First-principles data

| compound | space group | case | measured | method | remark | result |
|---|---|---|---|---|---|---|
| BaCa2Al | Cmcm | - | - | SCAN | doubtful: it includes the strain energy of another functional's geometry | heat of formation -0.11 eV atom⁻¹ |
| Sr2Ag2PtO2Se2 | I4/mmm | - | - | MACE-MPA-0 (machine-learned potential) | doubtful: it relaxed to a cell whose proportions differ from the given one's by over 8% | G_VRH 18.69 GPa; E_VRH 51.26 GPa; second-order elastic constant C11 111.3 GPa; second-order elastic constant C12 82.24 GPa; second-order elastic constant C13 56.01 GPa; second-order elastic constant C33 58.13 GPa |
| GeSrTe₂ | P4/mmm, No. 123 | on the lattice of CaGeTe2 | - | DFT (LDA) | doubtful: the result may have an error that comes from the set-up or the analysis | CBM effective mass 0.11 m₀ |
| sanmartinite (O₄WZn) | - | +2% biaxial strain in the (010) plane, other dimensions held | - | DFT-HSE06 | - | theoretical energy gap 4.46 eV |
| intermetallic SrCa₃Au₄ | P3m1, No. 156 | - | - | DFT-PBEsol | - | volume 28.9 Å^3/atom |
| O₂S | Cc, No. 9 | - | O2S (phase not stated): density = 1.9 g/cm³ | HSE06+D3 | - | density 1.751 g/cc; average nearest-neighbor distance 1.423 Å; lattice constant a 8.518 Å; length of lattice vector b 14.90 Å; c lattice constant 4.207 Å; angle β between the conventional lattice vectors a and c 114.5 deg |
| STe₂Zn₃ | P3m1, No. 156 | - | - | SevenNet-0+D3(BJ) (machine-learned potential) | - | volume 25.2 Å^3/atom |
| Hg₂Mg₂S₃Te | P4mm, No. 99 | - | - | DFT-HSE06 | doubtful: it includes the strain energy of another functional's geometry | heat of formation -0.69 eV atom⁻¹ |
| B3Al4As6Sb | Imm2 | - | - | DFT-r2SCAN | - | lattice constant a 3.755 Å; length of lattice vector b 3.765 Å; c lattice constant 38.62 Å; density 4.328 g/cc; average nearest-neighbor distance 2.291 Å |
| Gd3S2F4 | I4/mmm | +1.5% uniaxial strain along [001] | - | DFT-PBEsol | - | electron spin polarization in an energy window around EF -97.85 %; maximum site-projected spin moment 6.769 μ_B; total energy per atom referenced to zero strain 1.267 meV atom⁻¹; σ_uniaxial (tensile > 0) 1.680 GPa |
| indium gallium phosphide InGaP₂ | R3m, No. 160 | R3m order with 25% unlike pairs | - | SCAN+rVV10 | doubtful: it includes the strain energy of another functional's geometry | heat of formation -0.34 eV atom⁻¹ |
| Al₃AsBP₃ | P3m1, No. 156 | - | - | DFT-r2SCAN | - | theoretical energy gap 0.75 eV |
| ClEuF | P4/nmm, No. 129 | -1% uniaxial strain along [001] | - | TASK | - | net magnetization 2.33 μB/atom |
| SrMgAg2In2 | P-3m1 | -0.5% biaxial strain in the (0001) plane | - | DFT-PBEsol | - | DOS near EF (about ±0.2 eV) 0.425 states/eV per atom; mean in-plane stress σ∥ (positive = tensile) -0.714 GPa |
| intermetallic ZrTiPd₂ | P4/mmm, No. 123 | -0.5% biaxial strain in the (001) plane | - | HSE03 | - | theoretical energy gap 0.00 eV |
| GeO₄Si | P-42₁m, No. 113 | +1.6% biaxial strain in the (100) plane, other dimensions held | - | HSE06@PBE | - | theoretical energy gap 4.45 eV |